With HSEsol, we obtain for tetragonal PbTiO3 [P4mm] a calculated minimum direct band gap of 3.816 eV.
Calculations on intermetallic CoAl3 [P4/mmm, tetragonal] ((001)-plane biaxial strain: +1.6%) with r²SCAN yield a mean density of states in a window of roughly ±0.2 eV centred on E_F of 0.439 states/eV per atom, a mean carrier speed at the Fermi energy of 5.810 10⁵ m/s, an energy difference ΔE with respect to the unstrained lattice of 4.999 meV/atom and a direction-averaged in-plane stress σ_ip (positive for tension) of 3.558 GPa.